HISS gives TiTaCu5Pt (Pmm2) a mean density of states in a window of roughly ±0.2 eV centred on E_F of 0.461 states/eV per atom.
r²SCAN predicts that ordered Zr0.875Ti0.125Si (Cm, #8) has a mean bond length between the Ti site and its 7 nearest neighbours of 2.732 Å.
HSE gives zinc-blende BeTe (+1.6% biaxial strain in the (111) plane) a lattice constant a of 5.679 Å, a ρ of 4.956 g cm⁻³, a mean nearest-neighbour (NN) spacing of 2.439 Å, a shortest Be nearest-neighbour distance of 2.439 Å, a longest center-to-vertex distance in the Be coordination polyhedron of 2.466 Å and an ε_zz (z normal to the (111) plane) of -0.596 %. In the lab, unstrained BeTe (B3, F-43m) shows a = 5.627 Å. In the lab, unstrained BeTe (zincblende, F-43m) shows a density of 5.09 g/cm³ (calculated (X-ray) density).
PET-OMat-S (machine-learned potential) predicts that Ga2CoZr (Cmcm, #63) has a B_0 of 130 GPa.
HSE gives AuPt3Zr2Hf2 (Amm2, #38) (remark: doubtful: it includes the strain energy of another functional's geometry) an energy relative to the ordered I4mm structure of -11.53 meV per atom.
mBJ predicts that InKC2O6 (R-3, #148) (remark: doubtful) has a hole eff. mass (directional harmonic avg.) of 4.629 m_e.
r²SCAN predicts that In11Hf5 (P4mm, #99) (on the lattice of Ti5In11) has a mean nearest-neighbour (NN) spacing of 2.996 Å and a mean bond length between the Hf site and its 12 nearest neighbours of 3.068 Å.
HSE predicts that NbCu2CoAl2 (Pmma) (-1% uniaxial strain along [010]) has a mean density of states in a window of roughly ±0.4 eV centred on E_F of 0.378 states/eV per atom, a strain energy of 0.387 meV per atom and a uniaxial stress (tension positive) of -0.994 GPa.
PET-OMat-S (machine-learned potential) predicts that Sn4Cu2Pd (R-3m, #166) has a mean atomic volume of 21.0 Å³ per atom.
r2SCAN+D3(BJ) gives β-acetonitrile (C2H3N) an average electron effective mass of 1.20 m_e.
HSE gives ReSTe (F-43m) (+1.5% uniaxial strain along [110]) a calculated VBM–CBM gap of 0.43 eV.
PET-MAD-S 1.6+D3(BJ) (machine-learned potential) gives C10H10Br6IN2P (C2/m, #12) (at 2 GPa) a mean atomic volume of 14.2 Å³ per atom.
GGA-PBEsol predicts that AlWMo4 (C2/m, #12) (-1% biaxial strain in the (001) plane) has a mean density of states in a window of roughly ±0.2 eV centred on E_F of 0.555 states/eV per atom, a strain energy of 4.236 meV per atom and a mean in-plane stress σ_∥ (positive = tensile) of -4.570 GPa.
HSE gives Hg4SSe2Te (Pmm2) (remark: doubtful: it includes the strain energy of another functional's geometry) an energy relative to the ordered P-4m2 structure of 1.516 meV per atom.
HSE gives Tm2O2S (P-3m1, #164) a maximum site-projected spin moment of 1.957 μB.
PBEsol+SOC gives PdMoTiTa (P4mm, #99) (+4.5% shear strain between [100] and [001]) a mean density of states in a window of roughly ±0.2 eV centred on E_F of 0.803 states/eV per atom and an average band velocity magnitude at E_F of 3.226 10⁵ m/s.
TASK gives In3As2Sb (Immm, #71) (+2% biaxial strain in the (001) plane) a mean density of states in a window of roughly ±0.2 eV centred on E_F of 0.515 states/eV per atom.
WC gives CdZn3S3Se (P3m1) an elastic-constant Debye temperature T_D of 266.2 K.
r²SCAN predicts that Co2ZrMg (Fm-3m, #225) has a mean atomic volume of 14.3 Å³ per atom.
GGA-PBEsol predicts that TlSrO6I (P312, #149) has an average electron effective mass of 0.42 m_e.
PBEsol+D3 predicts that SiNH6F (R3m, #160) (at 2 GPa) has a mean atomic volume of 8.7 Å³ per atom.
HSE06@PBE predicts that HfSiC2 (P3m1, #156) has a calculated VBM–CBM gap of 1.63 eV.
r²SCAN gives ZnCdMg2O4 (P3m1, #156) (remark: doubtful) an average electronic part of the relative permittivity of 3.771 and a polarization-averaged long-wavelength refractive index of 1.942.
r2SCAN+D3(BJ) gives C8H7ClO2Ru (P-1, #2) a mean atomic volume of 11.5 Å³ per atom.